A cobalt substitutional on iron (Co_{Fe}) in V5MoFe2 (space group I4/mmm) (25% Co) was studied in r2SCAN meta-GGA (remark: doubtful), where its electronic density of states near the Fermi level (within about 0.4 eV) equals 0.761 states/eV per atom, its degree of spin polarisation around EF equals 13.53 %, its net μ_spin per cell equals 2.754 μ_B and its maximum local spin moment equals 2.159 μ_B.
Within HSE06 hybrid DFT, a cadmium substitutional on manganese (Cd_{Mn}) in AlB2-type MnB2 (space group P6/mmm) (1 in 8) is found to have an electronic density of states near the Fermi level (within about 0.4 eV) of 0.163 states/eV per atom, a degree of spin polarisation around EF of -19.27 %, a net μ_spin per cell of 4.307 μ_B and a maximum local spin moment of 3.894 μ_B.
Ru substituting for Hf in Hf2Si (space group I4/mcm) (1 in 16) was studied in r²SCAN+SOC, where its electronic density of states near the Fermi level (within about 0.4 eV) equals 0.475 states/eV per atom.
Within DFT (PBEsol), a neutral vacancy on the indium sublattice (V_{In}) (4-fold site) in RbIn4 (space group I4/mmm) (25-atom cell) is found to have an electronic density of states near the Fermi level (within about 0.4 eV) of 0.399 states/eV per atom.
A lithium substitutional on gold (Li_{Au}) (9-fold site) in Sr3Mg4Au4 (space group Immm) (1 in 12) was studied in DFT (PBEsol), where its electronic density of states near the Fermi level (within about 0.4 eV) equals 0.508 states/eV per atom.
Within HSE06 hybrid DFT, a tantalum substitutional on titanium (Ta_{Ti}) (site 2 of 2) in Zr2Ti3C5 (space group Immm) (1 in 15) is found to have an electronic density of states near the Fermi level (within about 0.4 eV) of 0.109 states/eV per atom.
SrCa2Zn2 (space group C2/m) was studied in vdW-DF2, where its electronic density of states near the Fermi level (within about 0.4 eV) equals 0.870 states/eV per atom.
NiAs-type AlAs (space group P63/mmc) was studied in r2SCAN meta-GGA, where its electronic density of states near the Fermi level (within about 0.4 eV) equals 0.178 states/eV per atom.
Within r²SCAN+D3(BJ)-ATM, the neutral sulfur self-interstitial (S_{i}) in Hf3ZrS5Te3 (space group P3m1) (48-atom cell) is found to have an electronic density of states near the Fermi level (within about 0.4 eV) of 0.185 states/eV per atom.
Within TM, MgZr3Ir2NiAl2 (space group Amm2) is found to have an electronic density of states near the Fermi level (within about 0.4 eV) of 0.639 states/eV per atom.
Within r2SCAN meta-GGA, a ruthenium substitutional on rhodium (Ru_{Rh}) (next to 6 Rh and 6 Sn) in Rh5Sn3 (space group Cmmm) (1 in 20) is found to have an electronic density of states near the Fermi level (within about 0.4 eV) of 0.539 states/eV per atom.
Mg2Ni3Si Laves phase was studied in HSE06 hybrid DFT, where its electronic density of states near the Fermi level (within about 0.4 eV) equals 0.268 states/eV per atom.
Within DFT (PBEsol), a gallium substitutional on tin (Ga_{Sn}) in In3Sn (space group I4/mmm) (1 in 8) (remark: doubtful) is found to have an electronic density of states near the Fermi level (within about 0.4 eV) of 0.410 states/eV per atom.
Within HSE06 hybrid DFT, a neutral carbon interstitial defect (C_{i}) in Hf2RuAl3 (space group R-3m) (24-atom cell) is found to have an electronic density of states near the Fermi level (within about 0.4 eV) of 0.465 states/eV per atom.
Within HSE06 hybrid DFT, Y3Au5 (space group P-62m) is found to have an electronic density of states near the Fermi level (within about 0.4 eV) of 0.485 states/eV per atom.
Within HISS, a nitrogen substitutional on oxygen (N_{O}) (next to 2 Bi and 2 In) in In2BiO5 (space group C2/c) (1 in 20) (remark: doubtful: the average over energy may be far from the value at the Fermi level itself, and can even change the other way) is found to have an electronic density of states near the Fermi level (within about 0.4 eV) of 0.117 states/eV per atom.